We ran DFT-r2SCAN on monoclinic Cs6Rb2Au2O (C2/m) and found that its bulk resistivity times mean free path along the axis where the product is largest is 109 ×10⁻¹⁶ Ω m².

When hexagonal Zr2MnNi3 (P63/mmc) is calculated with DFT-r2SCAN, the magnetization M is 0.00 μ_B/atom.

When orthorhombic ZrAgInGa (Pmmm) is calculated with DFT-r2SCAN, the zz component of the Zr electric-field-gradient tensor in its principal axis system is -2.30 ×10²¹ V/m², the Zr quadrupolar asymmetry parameter η_Q is 0.85, the Zr NQCC (absolute value) is 9.79 MHz, the Zr NQR frequency ν_NQR (highest line) is 2.65 MHz, the zz component of the Ag electric-field-gradient tensor in its principal axis system is 5.83 ×10²¹ V/m² and the Ag quadrupolar asymmetry parameter η_Q is 0.06.

We ran r2SCAN+rVV10 on hexagonal NbS2 (P-6m2) and found that its average Bader volume per Nb atom is 12.6 Å3 and its average Bader volume per S atom is 26.0 Å3.